Task: estimate the LDA result for Rh substituting for Si in cubic CaSiO3 perovskite (space group Pm-3m) (1 in 8).
Answer: energy of substitution 8.06 eV

Q: What does LDA give for a mercury dopant on a gallium site (HgGa) in GaCoU (space group P-62m) (16.7% Hg)?
A: The DOS near EF (about ±0.4 eV) is 1.709 states/eV per atom, the spin polarization near the Fermi level is 25.21 %, the total magnetization of the cell is 4.177 μ_B and the highest spin magnetic moment among all atomic sites is 0.864 μ_B.

Q: What does PBEsol give for a neutral palladium vacancy (VPd) in PdSr3 (space group Cmcm) (24-atom cell)?
A: The DOS near EF (about ±0.4 eV) is 0.757 states/eV per atom.

Q: What does r2SCAN give for Ca3Hg2As3P (space group Cm)?
A: The average volume per atom is 23.6 Å^3/atom.

Q: What does r2SCAN give for the (100) facet of PdRhBaSb2 (space group P4/nmm) (7.0 Å film)?
A: The surface energy per unit area is 0.77 J m-2.

Task: estimate the r2SCAN result for the (001) facet of orthorhombic TiGdO3 (5.3 Å film).
Answer: calculated band gap 0.00 eV

Task: estimate the PBEsol result for Sc2NiIn2Sn4 (space group Cmmm) (remark: without LO-TO splitting).
Answer: highest Γ-point phonon frequency 223 cm⁻¹

Q: What does r2SCAN give for an antimony dopant on a chromium site (SbCr) in Mn4CrW (space group F-43m) (1 in 4)?
A: The DOS near EF (about ±0.4 eV) is 1.285 states/eV per atom.

Q: What does PBEsol give for a neutral Ta vacancy (next to 12 Co, 1 Mo and 3 Nb) in Ta2NbMoCo8 (space group P3m1) (36-atom cell)?
A: The DOS near EF (about ±0.4 eV) is 1.431 states/eV per atom, the spin polarization near the Fermi level is -6.65 %, the total magnetization of the cell is 9.861 μ_B and the highest spin magnetic moment among all atomic sites is 0.656 μ_B.

Task: estimate the r2SCAN result for the (001) facet of Zn2Fe (space group I41/amd) (5.4 Å film).
Answer: calculated band gap 0.00 eV

Q: What does PBEsol give for the (001) surface of GdLuO3 (space group Pnma) (11.2 Å film)?
A: The CBM depth below vacuum is 2.44 eV.

Task: estimate the r2SCAN+D3(BJ) result for TiBrCl (space group Cm).
Answer: average volume per atom 20.9 Å^3/atom

Task: estimate the r2SCAN+rVV10 result for the (100) facet of Ni5Ru4V4 (space group I4/m) (4.6 Å film).
Answer: WF 4.35 eV

Q: What does optB86b-vdW give for Sn3Ge7Si6 (space group R3m)?
A: The calculated HOMO-LUMO gap is 0.000 eV.

Q: What does vdW-DF3-opt2 give for the (110) facet of Ag4ScY (space group P4/mmm) (10.1 Å film) (remark: doubtful: it includes the strain energy of another functional's geometry)?
A: The surface energy per unit area is 1.18 J m-2.

Task: estimate the HSE06 result for ordered Hg0.2Zn0.8S0.2Se0.8 (space group R3m).
Answer: calculated largest energy gap near the Fermi level 1.212 eV and calculated HOMO-LUMO gap 1.212 eV

Q: What does HSE06 give for Al6Ag (space group I4/mmm) (remark: doubtful: it includes the strain energy of another functional's geometry)?
A: The enthalpy of formation is 0.00 eV atom⁻¹.

As measured, Al2O3 (amorphous) has an electron affinity of 3 eV.
Q: What does optB86b-vdW give for the (010) facet of Al2O3 (space group C2/c) (11.5 Å film)?
A: The CBM depth below vacuum is 3.63 eV.

Task: estimate the PET-OMat-S (machine-learned potential) result for HfAuAl (space group P-6m2).
Answer: average volume per atom 18.2 Å^3/atom

Q: What does HSE06 give for a silver dopant on a copper site (AgCu) (site 2 of 2) in Cu3SbTe4 (space group I-42m) (1 in 12) (remark: doubtful: it includes the strain energy of another functional's geometry)?
A: The energy of substitution is 0.28 eV.

Task: estimate the mBEEF result for the (10-11) surface of Ir4Rh (space group R-3m) (7.0 Å film).
Answer: WF 5.37 eV

Task: estimate the PBEsol result for a neutral oxygen vacancy (VO) (next to 1 Si and 2 Ti) in Ti2ZrSiO8 (space group Cmmm) (48-atom cell, from the pure elements).
Answer: formation energy 4.25 eV

Task: estimate the r2SCAN result for Ir5La2B4 (space group Fmmm).
Answer: unit-cell parameter a 5.558 Å, lattice constant b 10.10 Å and unit cell dimension c 11.35 Å

Task: estimate the r2SCAN result for a neutral Te vacancy (site 2 of 2) in La8GeTe4S3 (space group R-3m) (32-atom cell).
Answer: DOS near EF (about ±0.4 eV) 0.513 states/eV per atom

Q: What does PBEsol+DMFT give for an antimony dopant on a silicon site (SbSi) in Nb4SiC2 (space group Cmcm) (1 in 6)?
A: The highest long-lived on-site d-electron moment in the paramagnetic (PM) phase is 0.086 μ_B and the largest instantaneous d-shell magnetic moment is 1.693 μ_B.

Task: estimate the r2SCAN result for an indium dopant on a gallium site (InGa) in Ga2MnSbO8 (space group Cmmm) (1 in 4).
Answer: unit-cell parameter a 6.383 Å, lattice constant b 6.574 Å, unit cell dimension c 6.051 Å, mean distance between the dopant and its 6 nearest neighbours 2.102 Å and per-atom volume change ΔV/V0 3.799 %

Q: What does HSE06 give for the (010) facet of In3Mg2Ca3 (space group Immm) (9.8 Å film)?
A: The WF is 3.21 eV.

Task: estimate the r2SCAN result for a tantalum dopant on a zirconium site (TaZr) (next to 3 Bi, 3 Ga and 2 Zr) in Bi3Ga3Zr10 (space group P-62m) (5% Ta).
Answer: DOS near EF (about ±0.4 eV) 0.583 states/eV per atom

Task: estimate the r2SCAN+SOC result for PdIrLa (space group Imma).
Answer: DOS near EF (about ±0.4 eV) 0.640 states/eV per atom

Q: What does PBEsol give for Se substituting for Si in alpha-cristobalite SiO2 (space group P41212) (1 in 8)?
A: The energy of substitution is 7.76 eV.

Q: What does r2SCAN give for neutral antisite tantalum on the tungsten sublattice (TaW) in AlWTa2 (space group P4/mmm) (32-atom cell)?
A: The average outward relaxation of the first-neighbor shell around the defect is 0.010 Å and the maximum change in position of a host atom is 0.019 Å.

Task: estimate the PBEsol result for a neutral nickel vacancy (VNi) (14-fold site) in Ni8Co4Y (space group C2/m) (26-atom cell).
Answer: DOS near EF (about ±0.4 eV) 1.384 states/eV per atom, spin polarization near the Fermi level -62.00 %, total magnetization of the cell 19.93 μ_B and highest spin magnetic moment among all atomic sites 1.652 μ_B